First-principles data

At the r2SCAN+rVV10 level, free-standing wz-ZnO(11-20) (bulk space group P6_3mc, thickness of 10 cation layers) (bare surfaces) (remark: not checked against measurements) shows a ⟨M–O⟩ bond length of 3-coordinated surface O atoms of 1.89 Å and an average Bader charge on surface O atoms bonded to 3 cations of -1.21 e.

At the r2SCAN+rVV10 level, a free-standing (111) film of 5 cation layers cut from cubic P-43m HfO2 (bare, held to its symmetry) (remark: not checked against measurements; keeps its phase only while its symmetry is held) shows a mean cation–O bond length for 3-coordinate O on the lower-vacuum-level side of 2.21 Å, an avg. O Bader charge (bound to 3 cations, lower-E_vac face) of -1.35 e, a mean cation–O bond length for 4-coordinate O on the lower-vacuum-level side of 2.18 Å and an avg. O Bader charge (bound to 4 cations, lower-E_vac face) of -1.34 e.

According to r2SCAN+rVV10, a slab model of the tetragonal ZrO2 (101) surface (P42/nmc, free-standing, 5 cation layers) (indexed with a = 3.6 Å, b = 3.6 Å, c = 5.2 Å, coverage of 5 H2O per 45 Å² on each surface) (remark: not checked against measurements; some molecules are loosely bound and turn easily; sensitive to the arrangement of H) has a mean cation–O bond length for 3-coordinate O on the lower-vacuum-level side of 2.09 Å, an avg. O Bader charge (bound to 3 cations, lower-E_vac face) of -1.29 e, a mean cation–O bond length for 4-coordinate O on the lower-vacuum-level side of 2.25 Å, an avg. O Bader charge (bound to 4 cations, lower-E_vac face) of -1.33 e, an average bond length of 1-fold cation-coordinated OH at the termination with the lower vacuum level of 2.13 Å and a mean QTAIM charge of OH bonded to 1 cation at the surface with the lower vacuum energy level of -0.70 e.

At the r2SCAN+rVV10 level, a freestanding (001)-oriented film of θ-phase Al2O3 (C2/m, 6 cation layers thick) (2×1 slab with H2O adsorbed on both sides, 5 per 34 Å² on each, indexed to a 11.8 × 2.9 × 5.6 Å cell) (remark: not checked against measurements) shows a ⟨M–O⟩ bond length of 3-coordinated surface O atoms of 1.79 Å, an average Bader charge on surface O atoms bonded to 3 cations of -1.66 e, a ⟨M–O⟩ bond length of 4-coordinated surface O atoms of 1.93 Å, an average Bader charge on surface O atoms bonded to 4 cations of -1.68 e, a mean surface M–(μ_1-OH) distance of 1.74 Å and a mean net Bader charge of OH attached to 1 cation at the surface of -0.80 e.

According to r2SCAN+rVV10, a slab model of the tetragonal Hf0.5Zr0.5O2 (101) surface (P42/nmc, free-standing, 5 cation layers) (indexed on a 3.6 × 3.6 × 5.2 Å cell, Hf and Zr in alternate planes, with 1 × (3 O replaced by 2 N) on each face per 45 Å² cell) (remark: not checked against measurements; it may have no barrier to the lower form; only metastable) has a ⟨dM–O⟩ for μ_3-O at the higher-E_vac surface of 2.20 Å, an average partial charge (Bader) of O with cation coordination number 3 at the higher-vacuum-level termination of -1.36 e, a ⟨dM–O⟩ for μ_4-O at the higher-E_vac surface of 2.17 Å and an average partial charge (Bader) of O with cation coordination number 4 at the higher-vacuum-level termination of -1.34 e.

According to r2SCAN+rVV10, a free-standing (01-11) film of 6 cation layers cut from hexagonal (P-3m1) La2O3 (2×1 slab with H2O adsorbed on both sides, 3 per 55 Å² on each, indexed to a 3.9 × 3.9 × 6.1 Å cell) (remark: not checked against measurements) has a ⟨M–O⟩ bond length of 3-coordinated surface O atoms of 2.33 Å, an average Bader charge on surface O atoms bonded to 3 cations of -1.35 e, a ⟨M–O⟩ bond length of 4-coordinated surface O atoms of 2.39 Å, an average Bader charge on surface O atoms bonded to 4 cations of -1.36 e, a ⟨M–O⟩ bond length of 5-coordinated surface O atoms of 2.59 Å and an average Bader charge on surface O atoms bonded to 5 cations of -1.39 e.

According to r2SCAN+rVV10, C2/m β-Ga2O3 as a free-standing (-201) film of 4 cation layers (hkl relative to a 12.2 Å × 3.0 Å × 5.8 Å cell, unpassivated) (remark: not checked against measurements; the film left that phase as it relaxed, and what it became depends on the search) has a ⟨M–O⟩ bond length of 3-coordinated surface O atoms of 1.89 Å, an average Bader charge on surface O atoms bonded to 3 cations of -1.26 e, a ⟨M–O⟩ bond length of 4-coordinated surface O atoms of 2.04 Å and an average Bader charge on surface O atoms bonded to 4 cations of -1.32 e.